Computed values

Bi2Te3 (No. 70) by HSE06 -> formation energy from the elements -0.24 eV per atom; vs measured: Bi2Te3 (R-3m): formation enthalpy -77.4 kJ/mol (298 K)